silicon substituting for hafnium near the interface of amorphous HfO2 on amorphous SiO2, 0.3 Å into the amorphous HfO2 from interface 2, at a site bonded to 7 O / DFT-HSE06 (remark: one site in one model; involves a charge at which the stack's own anions bond to each other; not converged with the cell's size; this method missed its lab check) / ε(+2/0) − E_VBM, a-HfO2 1.05 eV / E_C − E_t (+2/0, a-HfO2) 4.51 eV / ε(+2/0) − E_VBM, a-SiO2 1.52 eV / E_C − E_t (+2/0, a-SiO2) 5.96 eV